r2SCAN+SOC gives Hf₄Ti₃CN₆ (R3m) (remark: doubtful: it includes the strain energy of another functional's geometry) an enthalpy of formation of -1.79 eV per atom. PET-OMat-S (machine-learned potential) predicts that Co₄CuNi₃P₄ (I4̄2m) has an enthalpy of formation of -0.39 eV per atom.